formula; symmetry; system; theory; remark; result
Ca-Pd-Bi compound CaPdBi; F-43m; -; DFT (r2SCAN); -; "density of states within about 0.2 eV of the Fermi level 0.688 states/eV per atom; mean Fermi velocity 4.935 10⁵ m/s"
FrNa2Bi; Pmmn; -; hybrid DFT (HSE06); doubtful: the gap is so narrow that the bands may be crossed or inverted; computed band gap 0.14 eV
Pt12Co2Ni; I4/m; -; SevenNet-l3i5 (machine-learned potential); -; "elastic constant C44 110.8 GPa; highest zone-centre vibration of the computed cell 215.5 cm⁻¹; energy of mixing from Pt4Ni and Pt4Co in the I4/m structure -1.325 meV/atom; Poisson's ratio (Hill average) 0.366; longitudinal speed of sound in a polycrystal 4.373 km/s; transverse speed of sound in a polycrystal 2.010 km/s"
Tl4SSe (010) surface; C2/m; 4.4 Å film; vdW-DF2; -; ionization potential 4.70 eV
Au-Ag-Al compound Au5Ag4Al; P4/mmm; Hg at the Al position, 1 in 4; DFT (r2SCAN); -; density of states within about 0.4 eV of the Fermi level 0.261 states/eV per atom
Fe-Zn compound FeZn2; Cmcm; (001) facet, 8.4 Å film; r²SCAN+rVV10; -; "density of states within about 0.2 eV of the Fermi level 0.524 states/eV per atom; spin polarisation near the Fermi level -44.74 %; largest spin moment on one atom 3.020 μB"
Zn2SSe; I-42d; -; DFT-PBEsol; -; formation energy -0.74 eV/atom
Cu2SnS3; Cmc21; (110) surface, 11.4 Å film; DFT (LDA); doubtful: it includes the strain energy of another functional's geometry; surface energy 0.56 J/m2
Ag5Al3; I4mm; Li substituting for Ag (site 2 of 4), 10% Li; DFT (r2SCAN); -; "lattice constant a 4.069 Å; lattice constant c 15.85 Å; mean distance from the doped site to its 12 nearest neighbours 2.810 Å; change in volume per atom -0.928 %"
MgCd3SeTe3; R3m; neutral Cd interstitial, 32-atom cell, from the pure elements; r²SCAN+rVV10; doubtful: it includes the strain energy of another functional's geometry; formation energy 2.11 eV
Ni-Pd-Cu compound NiPd7Cu2; Amm2; -; DFT (r2SCAN); -; "density of states within about 0.4 eV of the Fermi level 1.028 states/eV per atom; spin polarisation near the Fermi level -37.63 %; largest spin moment on one atom 1.116 μB"
Ti8Nb; I4/mmm; (001) surface, 4.0 Å film; hybrid DFT (HSE06); doubtful: it includes the strain energy of another functional's geometry; surface energy 1.60 J/m2